Computed values

BF3 adsorbed on a bare In0.5Ga0.5As(110) slab (adsorbed without dissociation, 0.69/nm²) was studied in rev-vdW-DF2//r2SCAN+rVV10 (remark: the same calculation in r2SCAN+rVV10 missed its lab check; the alloy is an ordered stand-in), where its adsorbate binding energy E_b (more negative = stronger binding) equals -0.48 eV.
Si on Se's site in free-standing monolayer PdSe2 (pentagonal) was studied in HSE06 (remark: such sites, shapes and spins missed their lab check), where its total spin magnetisation (q = 0) equals 0.0 μB, its nearest-neighbour Si–Se distance in charge state 0 equals 2.26 Å, its net atomic charge of Si from Bader analysis, charge state 0 equals 1.41 e, its total spin magnetisation (q = -1) equals 1 μB, its nearest-neighbour Si–Pd distance in charge state -1 equals 2.31 Å and its net atomic charge of Si from Bader analysis, charge state -1 equals 1.10 e.
The (H_i + v_B) complex in cubic boron nitride (charge -1, spin 1/2, about Cs symmetry, nucleus: N with 4 B at 1.56 to 1.58 Å, 2.43 Å from the atom with the most spin, mean of 2 alike) was studied in HSE06, where its spin-up minus spin-down p occupation in the atom's PAW sphere equals 0.034 electrons.
Within r2SCAN+rVV10//rev-vdW-DF2, formation of cyclo[CH2CH2CH2CHCHCH]* and H* from cyclo[CH2CH2CH2CH2CHCH]* on the Ir(100) facet (remark: not checked against measurements) is found to have a reaction energy relative to isolated adsorbed species, without coadsorbate interactions of -0.72 eV.
An In atom (bonded to 6 O; 3.78 Å from the defect) at an O vacancy (charge 0; the missing O was bonded to 3 In; nearest metals In at 2.1 Å, In at 2.2 Å, In at 2.8 Å, In at 3.6 Å and In at 3.6 Å) in amorphous 10:1:1 indium-gallium-zinc oxide was studied in r²SCAN (remark: such values missed their lab check, which had only other elements; a learned potential made the glass; it may ionize in a larger cell; includes a lasting rearrangement of the glass), where its ¹¹⁵In NQCC (C_Q) equals 153 MHz and its electric field gradient asymmetry parameter equals 0.81.
Within r2SCAN molecular dynamics, one impact of a neutral 25 eV O atom on monoclinic-phase HfO2(-111) without adsorbates (normal incidence, impact line 0.80 Å from an O atom 1.2 Å below the top and 1.59 Å from a Hf atom 1.2 Å below the top, slab at 0 K) (remark: not checked against measurements; one trajectory, not a mean) is found to have a relaxed vertical depth of the O left in or on the host, below its highest atom, negative above of 1.4 Å, a number of original slab bonds still broken between the remaining atoms after relaxation of 2 and a post-relaxation number of new bonds between the remaining slab atoms of 1.
the reaction Rh(acac)(cod)(g) + BH3(g) → Rh(s) + BH2OC(CH3)(CHC(CH3)(O))(g) + 19/20 CHCCHCHCCH(g) + 23/10 CH4(g) (acac: acetylacetonate, cod: 1,5-cyclooctadiene) was studied in optB88-vdW//rev-vdW-DF2 (remark: this method missed its lab check, putting depositions too far uphill), where its ΔE_rxn (electronic) equals 0.82 eV, its Δ_rG at 200 °C, p_i = 1 bar for every gas equals -1.44 eV, its Δ_rG at 300 °C, p_i = 1 bar for every gas equals -1.88 eV and its Δ_rG at 400 °C, p_i = 1 bar for every gas equals -2.31 eV.
An O atom (bonded to 2 Ga and 1 Zn; 3.97 Å from the defect) at interstitial H (charge -1; as H on metal; nearest metals Zn at 1.7 Å, Ga at 1.7 Å, Zn at 2.5 Å, Zn at 2.9 Å and Zn at 3.1 Å) in amorphous 1:3:6 indium-gallium-zinc oxide was studied in r²SCAN (remark: not checked against measurements; a learned potential made the glass; usually not the lowest form at this charge; without the cell's charged background, about 0.2 eV higher per unit of positive charge; with the core hole its sign may differ), where its initial-state O 1s binding energy relative to the average for oxygen in the defect-free film equals 0.50 eV and its initial-state chemical shift of the O 1s XPS binding energy from the same atom's defect-free value equals 0.07 eV.
The reaction Zn-O + NH3 → Zn-NH2 + H-O of one molecule with one Zn-O bond in amorphous phase of InGaZnO4 (at one 2.01 Å bond picked as typical, with the attacked Zn bonded to 4 O, and the leaving O to 2 Zn and 2 In at angles of 107°, 118° and 127° to the bond, with the molecule beside it, before it reacts) was studied in r2SCAN+rVV10 (remark: a learned potential made the glass; other bonds change too), where its Zn–O distance (attacked atom to leaving atom) equals 2.96 Å, its d(Zn–N) between the attacked atom and the N from the molecule equals 2.25 Å, its separation of the migrating hydrogen from the molecule-derived nitrogen equals 1.11 Å and its distance between the leaving O and the transferred H equals 1.42 Å.
An ordered monolayer of the thiol C11H24OS (R-SH → RS* + H*, R = 11-hydroxyundecyl, H* on a surface anion) on bare GaN(10-10) was studied in optB88-vdW on rev-vdW-DF2 geometries (remark: not checked against measurements; a small difference, which magnifies errors), where its incremental reaction energy per added molecule (2.43 → 3.04 nm⁻², negative if exothermic) equals -4.5 eV and its incremental reaction energy per added molecule (3.04 → 4.06 nm⁻², negative if exothermic) equals -4.4 eV.
charge-compensated Al/Gd co-doped polar orthorhombic Hf0.5Zr0.5O2 (Pca2_1) with Al on 3.12% and Gd on 3.12% of cation sites and vacancies on 1.56% of O sites (σ = 0, Hf15Zr15AlGdO63 SQS (one configuration), monodomain, direction 1 = longest axis, direction 3 = +P defined from the fluorite structure) was studied in LDA (remark: not checked against measurements), where its 33 component of the piezoelectric strain tensor d equals -3.1 pm/V, its 31 component of the piezoelectric strain tensor d equals -1.3 pm/V, its 32 component of the piezoelectric strain tensor d equals -2.3 pm/V, its 15 component of the piezoelectric strain tensor d equals -1.1 pm/V, its 24 component of the piezoelectric strain tensor d equals 10.6 pm/V and its d33,f with in-plane substrate clamping, along c equals -4.27 pm/V.
Within BEEF-vdW on rescaled rev-vdW-DF2 geometries, interstitial F in the subsurface region of the Ni-terminated δ-Ni2Si (100) surface (axes b < a < c, 1.9 F atoms/nm², most stable site up to 2.15 Å deep) (remark: the same calculation in rev-vdW-DF2 missed its lab check on pure metals) is found to have a ΔE relative to on-surface F of 3.39 eV.
The reaction Sc* + 3 F* + 3 HNMe2(g) → Sc vacancy + Sc(NMe2)3(g) + 3 HF(g) at a top Sc atom (originally bonded to 6 F) on ScF3(100) (6-fold coordinated site) (surface unit cell of 1.62 nm²) was studied in HSE06-D3(BJ)//r2SCAN+rVV10 (remark: r2SCAN+rVV10 missed its lab check on which materials etch; includes a rearrangement of the surface; the vacancy's form may be peculiar to r2SCAN+rVV10), where its energy of the overall reaction per atom removed equals 8.99 eV.
an extra Au atom in amorphous Ru50Ti50 (relaxed from the largest voids, mean over sites) was studied in PBEsol on r2SCAN geometries (remark: not checked against measurements; a learned potential made the glass), where its incorporation energy with respect to bulk Au equals -0.08 eV.
Sc in place of one Si atom 2.5 Å below the Si-terminated tetragonal WSi2(112) surface was studied in rev-vdW-DF2 (remark: this method missed its lab check on pure metals), where its substitutional energy of Sc at the Si site (μ_Sc and μ_Si from the pure solids) equals 0.68 eV and its segregation energy relative to the equivalent site 4.4 Å below the surface (negative if this site is favored) equals -0.24 eV.
Within LAK on r2SCAN geometries, zinc-blende SiC (3C, F-43m) containing 7.6×10²⁰ O atoms/cm³ in place of 1.56% of the Si atoms (periodic impurities in the neutral charge state, lattice vectors from r2SCAN before doping, defect point group C_2v, SOC off) (remark: not checked against measurements) is found to have a computed average position of the spin-minority impurity-derived gap band with respect to the valence band top of 2.02 eV, a computed offset from the valence band maximum to the lower edge of the minority-spin in-gap dopant band of 1.75 eV, a computed upper edge of the minority-spin impurity band in the gap, measured from the valence band maximum of 2.13 eV, a band filling of the minority-spin impurity states in the gap of 0.0 %, a weight of the minority-spin in-gap impurity states on the O site of 9 % and an in-gap IB weight on the NN atoms of O (minority spin, ↓) of 45 %.